- Hf2GaBi3 (space group P-4m2), -1.5% biaxial strain in the (001) plane: PBEsol DOS within ~0.2 eV of EF 0.426 states/eV per atom, E_strain 5.920 meV/atom, mean in-plane stress (negative in compression) -2.788 GPa